DFT results

compound & case & theory & remark & result \\
\hline
non-crystalline InGaZnO$_{4}$ & O atom (bonded to 2 In, 1 Ga and 1 Zn; 2.70 Å from the defect) at an O vacancy holding two H (charge 0; as two H on metals; the missing O was bonded to 1 In, 1 Ga and 1 Zn; nearest metals Ga at 1.8 Å, Zn at 2.2 Å, In at 2.3 Å, Zn at 2.8 Å and Ga at 3.6 Å) & HSE06 on r2SCAN geometries & such values missed their lab check; a learned potential made the glass; includes a lasting rearrangement of the glass & ¹⁷O quadrupole coupling constant (C_Q) -3.51 MHz \\
amorphous In-Ga-Zn-O (In:Ga:Zn = 2:1:3) & O atom (bonded to 2 In, 1 Ga and 1 Zn; 3.38 Å from the defect) at an O vacancy (charge 0; the missing O was bonded to 2 In and 1 Zn; nearest metals Zn at 1.7 Å, In at 1.9 Å, In at 2.1 Å, In at 3.3 Å and Zn at 3.5 Å) & DFT-r2SCAN & such values missed their lab check; a learned potential made the glass; it may ionize in a larger cell & ¹⁷O quadrupole coupling constant (C_Q) 3.78 MHz; quadrupolar asymmetry 0.71 \\
non-crystalline Ga$_{2}$O$_{3}$ & O atom (bonded to 3 Ga; 2.91 Å from the defect) at an O vacancy holding one H (charge +1; as H on metal; the missing O was bonded to 3 Ga; nearest metals Ga at 1.7 Å, Ga at 2.0 Å, Ga at 2.0 Å, Ga at 2.9 Å and Ga at 3.1 Å) & DFT-r2SCAN & such values missed their lab check; a learned potential made the glass & ¹⁷O quadrupole coupling constant (C_Q) 5.50 MHz; quadrupolar asymmetry 0.65 \\
amorphous In-Ga-Zn-O (In:Ga:Zn = 1:2:1) & O atom (bonded to 2 Ga and 1 Zn; 3.17 Å from the defect) at interstitial H (charge -1; as a hydroxyl; nearest metals Ga at 2.5 Å, Ga at 2.6 Å, Ga at 2.6 Å, In at 2.7 Å and Ga at 3.4 Å) & DFT-r2SCAN & such values missed their lab check; a learned potential made the glass; metals trap two of the electrons, and in HSE06 such forms are almost never as stable as charge +1; includes a lasting rearrangement of the glass & ¹⁷O quadrupole coupling constant (C_Q) 4.15 MHz; quadrupolar asymmetry 0.46 \\
a-GaZnO (Ga:Zn = 5:1) & O atom (bonded to 3 Ga; 2.51 Å from the defect) at an O vacancy (charge 0; the missing O was bonded to 2 Ga and 1 Zn; nearest metals Ga at 1.6 Å, Ga at 1.8 Å, Zn at 2.5 Å, Ga at 3.0 Å and Ga at 3.3 Å) & HSE06 on r2SCAN geometries & such values missed their lab check; a learned potential made the glass & ¹⁷O quadrupole coupling constant (C_Q) 4.39 MHz \\
amorphous In-Ga-Zn oxide (In:Ga:Zn = 1:4:1) & O atom (bonded to 1 In and 2 Ga; 3.48 Å from the defect) at interstitial H (charge +1; as a hydroxyl; nearest metals In at 2.5 Å, In at 2.7 Å, Ga at 3.0 Å, In at 3.2 Å and In at 3.3 Å) & HSE06 on r2SCAN geometries & such values missed their lab check; a learned potential made the glass & ¹⁷O quadrupole coupling constant (C_Q) 6.73 MHz \\
amorphous In-Ga-Zn-O (In:Ga:Zn = 2:1:1) & O atom (bonded to 3 In and 1 Ga; 3.78 Å from the defect) at an O vacancy (charge 0; the missing O was bonded to 3 In and 1 Zn; nearest metals Zn at 1.8 Å, In at 1.9 Å, In at 2.1 Å, In at 2.2 Å and In at 3.6 Å) & DFT-r2SCAN & such values missed their lab check; a learned potential made the glass; includes a lasting rearrangement of the glass; the sign means little, as η is near 1 & ¹⁷O quadrupole coupling constant (C_Q) 2.03 MHz; quadrupolar asymmetry 0.91 \\
a-InGaO (In:Ga = 1:1) & O atom (bonded to 2 In and 1 Ga; 3.46 Å from the defect) at interstitial H (charge -1; as H on metal; nearest metals Ga at 1.6 Å, In at 1.8 Å, Ga at 3.3 Å, In at 3.3 Å and In at 3.5 Å) & LAK on r2SCAN geometries & such values missed their lab check; a learned potential made the glass; usually not the lowest form at this charge; includes a lasting rearrangement of the glass & ¹⁷O quadrupole coupling constant (C_Q) 4.77 MHz \\